Calculated properties

When B on Al's site next to Mg on Al's site in wurtzite AlN (P63mc) (charge 0, spin 1/2, about Cs symmetry, nucleus: Mg with 4 N at 2.02 to 2.12 Å, part of the defect, 3.08 Å from the atom with the most spin) is calculated with PBEsol on HSE06 geometries (remark: the isotropic part lacks core polarization), the isotropic ²⁵Mg hyperfine coupling a is -0.08 MHz and the axial ²⁵Mg hyperfine coupling b (A∥ = a + 2b) is -0.09 MHz.
We ran RPBE ΔSCF on r²SCAN+rVV10 geometries on a Cl atom (in Cl2Mo; bonded to Mo) of reacted MoCl5 (split into Cl2Mo (on Ta) and 3 × Cl (on Ta)) on bare θ-TaN(0001), ending in Ta (coverage = 1.12/nm2) (remark: not checked against measurements; the surface is metastable, as it has a lower form; other products may be lower) and found that its core-level Cl 2p3/2 binding-energy shift (relative to Cl bonded to H in gaseous HCl, after adding the adsorbate-free surface's work function) is -4.50 eV.
We ran HSE06-D3(BJ)//r²SCAN+rVV10 with a CCSD(T) cluster correction on the reaction O-H* + O-Sn(OMe)3* → (O)2Sn(OMe)2* + MeOH (later ligand exchange; following O-H* + Sn(OMe)4 → O-Sn(OMe)3* + MeOH; the grafted Sn is bonded to one O and one OH of the surface) on a-SiO<sub>2</sub> slab with a surface OH concentration of 4.1 per nm² (cell area 1.45 nm²) (remark: not checked against measurements; one patch of a glass that a learned potential made) and found that its reaction energy (to the separated products) is 0.72 eV, its reaction energy (to the adsorbed products, before desorption) is -0.07 eV and its desorption energy of the gaseous product is 0.79 eV.
We ran DFT (r2SCAN) on the (H<sub>i</sub> + Ge<sub>Si</sub>) complex in beta-Si<sub>3</sub>N<sub>4</sub> (P6<sub>3</sub>/m, #176) (M<sub>tot</sub> = 1 μ_B at q = -2, M<sub>tot</sub> = 0 μ_B at q = -3, metastable state at q = -2) (remark: it has rearranged away from the named sites; one charge is never the lowest (negative U); the pair isn't bound at some charges; such values missed their lab check) and found that its emission width at 0 K (hole capture at charge -3) is 0.53 eV.
We ran DFT (r2SCAN) on the (H<sub>i</sub> + La<sub>Hf</sub>) complex in monoclinic HfO<sub>2</sub> (minimum-energy configuration at every charge state) (remark: not checked against measurements) and found that its transition level above valence band (0/-2) is 3.36 eV, its pressure coefficient of the transition level's height above the valence band (0/-2) is 10 meV/GPa and its pressure coefficient of the transition level's depth below the conduction band (0/-2) is -4 meV/GPa.
We ran hybrid DFT (HSE06) on the point defect Mn<sub>Zn</sub> in magnesium zinc oxide (MgZnO<sub>2</sub>) (Pmc2<sub>1</sub>, #26) (ordered alloy) and found that its distance from the Mn atom to its nearest neighbour, O (charge +2) is 1.77 Å, its displacement of the Mn atom from the lattice site (charge +2) is 0.05 Å, its distance from the Mn atom to its nearest neighbour, O (charge +1) is 1.83 Å, its displacement of the Mn atom from the lattice site (charge +1) is 0.04 Å, its distance from the Mn atom to its nearest neighbour, O (charge 0) is 2.03 Å and its displacement of the Mn atom from the lattice site (charge 0) is 0.02 Å.
When the second transition state in the aqueous cleavage of the Ga-O bond of Ga(OH)2(H2O)-OSn(OH)3 (a cluster model of an oxide of In, Ga, Zn or Sn, such as IGZO or ITO) by HF2⁻ (3 further explicit waters, etchant at 1 mol/L, a path on which the metal first binds the new group; at this point: Ga-F forms and H transfer) is calculated with B3LYP-D4/C-PCM, the Ga-O distance (bond to the leaving group) is 1.893 Å, the magnitude of the imaginary frequency is 74 cm-1, the Ga-F distance (forming bond) is 2.702 Å and the angle between the forming bond and the bond to the leaving group is 79 degrees.
We ran DFT (r2SCAN) on an ordered alloy with P on 1 of 8 N sites in TiN (Fm-3m) (neutral Ti8N7P cell of symmetry Fm-3m, in tension along [100], other stresses relaxed) and found that its true tensile stress (at 1% tensile strain) is 4.74 GPa, its true tensile stress (at 2.5% tensile strain) is 10.9 GPa, its true tensile stress (at 5% tensile strain) is 18.9 GPa, its true tensile stress (at 7.5% tensile strain) is 24.7 GPa, its true tensile stress (at 10% tensile strain) is 28.6 GPa and its true tensile stress (at 12.5% tensile strain) is 30.1 GPa.
When the reaction CH3OH* → CH2OH* + H* on Ru(0001) precovered with 5.9 CO per nm² (1.02 nm² cell) is calculated with harmonic transition-state theory on rev-vdW-DF2 (remark: this method missed its lab check on clean surfaces' barriers; any barrier to entering the layer is left out), the log10 of the reaction probability per collision from the gas (300 °C, if the layer doesn't block it) is -1.7.
When the reactant complex of the gas-phase insertion SiH(CH3)3 + GeH2 → CH3GeH2SiH(CH3)CH3 (singlet) is calculated with ωB97M-V//ωB97X-D3(BJ) (remark: not checked against measurements), the enthalpy at 298 K relative to the separated reactants is -51.5 kJ/mol.
We ran ωB97M-V/SMD//B3LYP-D4 on the third transition state in the aqueous cleavage of the Sn-O bond of SnF3-OSn(OH)3 (a cluster model of SnO2) by H2O2 (keeping its O-O bond) (3 further explicit waters, etchant at 1 mol/L, a path on which the metal first binds the new group; at this point: Sn-O breaks) and found that its intrinsic atomic orbital charge on the central Sn is 2.09 e and its intrinsic atomic orbital charge on the leaving O is -0.88 e.
We ran rev-vdW-DF2 on N<sub>2</sub>H<sub>4</sub> adsorbed on Rh(111) already carrying 3.0 PF<sub>3</sub> adsorbates per square nanometre (supercell area of 1.01 nm²) and found that its net Bader charge on the adsorbate is 0.34 e, its work function change on adsorption is -0.93 eV and its highest harmonic wavenumber of the adsorbate is 3391 cm-1.